trigonal ZnBi<sub>2</sub> (space group P-3m1), strained +1.8% in shear between [1-100] and [0001]; OFR2 (remark: doubtful: the cells may differ in a second way, such as a distortion that only some of them made, so their differences needn't come from the stated change); density of states within about 0.2 eV of the Fermi energy 0.405 states/eV per atom
rhombohedral GeSi<sub>6</sub>C<sub>3</sub> (space group R3m), at a pressure of 4.5 GPa; SCAN+rVV10; density of states within about 0.2 eV of the Fermi energy 0.283 states/eV per atom
rhombohedral NiLi<sub>6</sub> (space group R-3m); DFT-PBEsol; density of states within about 0.2 eV of the Fermi energy 0.436 states/eV per atom
cubic PtCuGaZn (space group F-43m); DFT-r2SCAN; density of states within about 0.2 eV of the Fermi energy 0.264 states/eV per atom; average Fermi velocity 11.94 10⁵ m/s